When MoO2Cl2 adsorbed on a full inhibitor layer of butanethiol (bound by BuSH → C4H9S* + ½ H2; 5.7 per nm²), less one molecule per cell, on O-precovered Ru(0001) (θ = 0.25 ML, hcp hollows, 2×2 structure) (surface cell area 1.76 nm²) is calculated with r²SCAN+rVV10 (remark: it binds more strongly between the inhibitors; the reference layer relaxed to a lower form), the nearest-neighbour distance from the molecule's Mo to inhibitor H is 3.17 angstrom, the z(Mo, precursor) − z(top heavy atom, undisturbed layer) is 1.3 angstrom and the total Bader charge of the adsorbed molecule is -0.33 e.